Simulation summary

According to BLYP, Ge_{Si} (4-fold site) in Sr2Cu4ZnSi3 [C222, no. 21] (1-in-9 replacement) (remark: doubtful: it includes the strain energy of another functional's geometry) has a substitution energy of -0.2 eV.

According to r2SCAN+D3(BJ), Sc_{Ga} in GaS [R-3m, no. 166] (1-in-14 replacement) has a substitution energy of -1.3 eV.

At the PET-OMat-S (machine-learned potential) level, a vanadium-for-Mo substitution in MoP2 [Cmc21, no. 36] (1-in-12 replacement) shows a substitution energy of -0.2 eV.

According to PBEsol, C_{B} in AlB2-type YbB2 (1-in-36 replacement) has a substitution energy of 0.2 eV.

According to PBEsol, Fe substituting for Ir in Mg3TaIr4 [P4/mmm] (1 in 16) has a substitution energy of 1.6 eV.

At the HSE06 level, Cd_{Cu} in LiCu2Si [Fm-3m, no. 225] (1-in-16 replacement) (remark: doubtful) shows a substitution energy of 1.0 eV.

At the LDA level, Pb substituting for Sb in LaNiSb [P63/mmc] (1 in 8) (remark: doubtful: it includes the strain energy of another functional's geometry) shows a substitution energy of 1.5 eV.

According to LDA, Te_{Sb} in Ga4P3Sb [Amm2, no. 38] (1-in-4 replacement) (remark: doubtful: it includes the strain energy of another functional's geometry) has a substitution energy of 0.2 eV.